DFT results

an estimate of Eu²⁺'s light (r2SCAN+U ΔSCF and a learned potential's force constants, scaled to measurement) gives inverse perovskite LiSrF3 an estimated Eu²⁺ 5d–4f emission energy of 3.38 eV. r2SCAN meta-GGA gives ErNi3Al9 (R32) an enthalpy of formation of -0.56 eV per atom. r2SCAN meta-GGA predicts that LaTeCl (P4/nmm) has an enthalpy of formation of -2.31 eV per atom. r2SCAN+rVV10 gives ScAlF6 (R-3) a volume of 12.2 Å³ per atom. r2SCAN+rVV10 predicts that Tl2Cu3AlSe4 (P4_2/mcm) has a D_calc of 7.28 g/cm3, a formation energy with respect to competing phases of 23 meV atom⁻¹ and an energy of cohesion of 3.65 eV per atom. r2SCAN+rVV10 gives RbCeO2(OH) (Pmma) an enthalpy of formation of -2.48 eV per atom. DFT (PBE) gives H–Si(CH2)(NH)–O–Si–OH dimers at +2% strain a steric and strain contribution to the energy of 1.81 eV per dimer. r2SCAN meta-GGA gives EuNiP (P-6m2) a net spin moment of 2.20 μ_B/atom. r2SCAN meta-GGA gives CuPdO2 (Pmmm) a net spin moment of 0.00 μ_B/atom. r2SCAN+rVV10 gives LaCu2P2 (I4/mmm) (no spin) a volume of 16.9 Å³ per atom. HSE06, with the vacuum from r2SCAN+rVV10 predicts that the Tl2Cu2SiSe4 (110) surface (Ibam) has an E_vac − E_VBM (HSE06) of 5.07 eV and a hybrid-functional (HSE06) electron affinity at the most stable facet of 3.95 eV. r2SCAN meta-GGA predicts that NbAlB4 (P6/mmm) has a weighted surface energy γ̄ (Wulff shape) of 2.13 J m⁻², a flatness of the crystal's equilibrium form of 1.66, an elongation of the Wulff shape of 1, a sphericity of the Wulff shape of 0.90 and a formation energy at a particle size of 5 nm of -0.253 eV per atom.